1. L12 AlFe3 [Pm-3m], (111) surface, 4.2 Å film: DFT (PBEsol) E_surf 2.33 J m-2